Calculated properties

Crystal  Space group  Case  Functional  Result
RbCsHOCl  No. 1  ε_biax = +1.5% in the (001) plane  HISS  theoretical minimum direct band gap 5.567 eV; strain energy per atom 1.383 meV per atom; mean in-plane stress σ∥ (positive = tensile) 0.512 GPa
ordered Mg0.5Cd0.5SnP2  No. 82  -  MN15-L  conduction-band effective mass 0.19 mₑ